Simulation summary

| Compound | Case | Theory | Remark | Result |
|---|---|---|---|---|
| bare TiN(100) | reaction Ru(tmm)(CO)3 → Ru(tmm)(CO)2* + CO* (Ru(tmm)(CO)3 = tricarbonyl(trimethylenemethane)ruthenium) at a full inhibitor layer of aniline (bound by aniline → C6H6N* + ½ H2; 4.5 per nm²), 1.78 nm² cell | r2SCAN+rVV10 | not checked against measurements; from a constrained structure, not a true saddle; its electronic state is in doubt; the inhibitors move aside, over an unknown barrier | transition-state energy (relative to the separated reactants) 4.18 eV; activation barrier (from the adsorbed state) 4.60 eV; shift of the transition-state energy by the inhibitor (inhibited less uninhibited surface, each at its best site) 4.95 eV |
| Pt(MeCp)Me3 adsorbed on hydroxylated bixbyite Y2O3(111), with 3.1 bridging OH per nm² | molecularly adsorbed at 0.52 per nm² | r2SCAN+rVV10 | - | net Bader charge on the adsorbate -0.04 e; vacuum level shift on adsorption 0.02 eV |
| one Y atom on suspended graphene with a H-saturated double vacancy, each of its 4 edge atoms bearing one H | - | r2SCAN+rVV10 | this method missed its lab check | binding energy (at its deepest site, against the free atom, positive if bound) 2.86 eV; energy relative to the free atom (at the transition state for passing through) -0.73 eV; energy relative to bulk Y (at its deepest site) 1.48 eV; energy relative to bulk Y (at the transition state for passing through) 3.60 eV; energy relative to an adatom on the pristine sheet (at its deepest site) -1.11 eV; energy relative to an adatom on the pristine sheet (at the transition state for passing through) 1.02 eV |
| Σ43 (761)[-111] symmetric tilt grain boundary in bcc Ta | - | PBEsol+SOC + Landauer transport | the same calculation in r2SCAN missed its lab check; may depend on the cell's size | specific resistance 0.479 fΩ m²; mean electron reflection probability 45.6 %; Landauer conductance per area 0.9525 ×10¹⁵ S/m² |
| dissociation of adsorbed CH₃NH₂ into adsorbed CH₃NH and H on Ru(101̄1) | - | harmonic transition-state theory on optB88-vdW//rev-vdW-DF2 | the same calculation in rev-vdW-DF2 missed its lab check on barriers | log10 of the forward rate constant in s⁻¹ (200 °C) 4.3; log10 of the forward rate constant in s⁻¹ (300 °C) 5.7; log10 of the forward rate constant in s⁻¹ (400 °C) 6.7; log10 of the backward rate constant in s⁻¹ (300 °C, per site at unit coverages) 1.7; log10 of the reaction probability per collision from the gas (300 °C) 0.0 |
| the reaction cyclo[CH2CHCHCHCHCH]* → C6H6* + H* on Co(0001) | - | RPBE//rev-vdW-DF2 | not checked against measurements | reaction energy (each species adsorbed separately) -0.47 eV |
| AlCl* + H* → Al* + HCl* on the W(110) surface | - | harmonic transition-state theory on r2SCAN+rVV10//rev-vdW-DF2 | the same calculation in rev-vdW-DF2 missed its lab check on barriers | log10 of the forward rate constant in s⁻¹ (200 °C, per site at unit coverages) -13.7; log10 of the forward rate constant in s⁻¹ (300 °C, per site at unit coverages) -9.0; log10 of the forward rate constant in s⁻¹ (400 °C, per site at unit coverages) -5.6; log10 of the backward rate constant in s⁻¹ (300 °C, per site at unit coverages) 11.8 |
| dissociative electron attachment to gas-phase SbHCl₂ yielding H⁻ and SbCl₂ | - | B2GP-PLYP-D3(BJ)//ωB97X-D3(BJ) | not checked against measurements | thermochemical threshold energy at 0 K 2.00 eV |